Simulation summary

## intermetallic ScHf5 (P-62m, No. 189), point defect Ta_Sc, 1 out of 6
DFT-LDA results
remark: doubtful: it includes the strain energy of another functional's geometry
substitution energy: 0.72 eV

## lanthanum gold silver antimonide La2AuAgSb4 (P-4m2, No. 115), point defect In_Ag, 1 out of 4
r2SCAN meta-GGA results
remark: doubtful: it includes the strain energy of another functional's geometry
substitution energy: 0.25 eV

## scandium indium aluminum oxide ScInAl2O6 (P-3m1, No. 164), point defect Cl_O (site 2 of 3), 1 out of 24
DFT (PBEsol) results
substitution energy: 5.25 eV

## tungsten vanadium sulfide WVS4 (P-6m2, No. 187), point defect Ta_W, 1 out of 4
PBE+D3(BJ) results
substitution energy: -0.51 eV

## indium gallium arsenide InGa4As5 (Cm, No. 8), point defect C_As (site 2 of 5), 1 out of 15
vdW-DF-cx results
remark: doubtful: it includes the strain energy of another functional's geometry
substitution energy: 2.31 eV

## barium phosphide Ba3P4 (Cc, No. 9), point defect Y_Ba (site 2 of 2), 1 out of 12
DFT (PBE) results
substitution energy: 0.48 eV

## C1 Ge2 Si2 Sn1 (P3m1, No. 156), point defect P_Ge (3-fold site), -2% biaxial strain in the (0001) plane (indexed on the ordered cell), 1 in 8
MACE-MPA-0 (machine-learned potential) results
substitution energy: -0.51 eV

## Bi1 Ga1 In2 P2 (P3m1, No. 156), point defect Sn_Bi, 1 out of 4
LAK results
remark: doubtful: it includes the strain energy of another functional's geometry
substitution energy: 0.06 eV

## TaSiAs (P4/nmm), Ge substituting for Si, 1 in 8
DFT (PBEsol) results
substitution energy: 0.54 eV

## C2 Ge1 Si1 (R3m, No. 160), point defect Al_Si, 1 out of 7
SCAN results
remark: doubtful: it includes the strain energy of another functional's geometry
substitution energy: 0.17 eV

## pyrochlore Ca2Nb2O7, point defect Ta_Nb, 1 out of 8
DFT (PBEsol) results
remark: doubtful
substitution energy: -0.62 eV

## InGaSb2 (Cm), Pb substituting for Ga (6-fold site), 1 in 8
DFT (PBEsol) results
substitution energy: 0.14 eV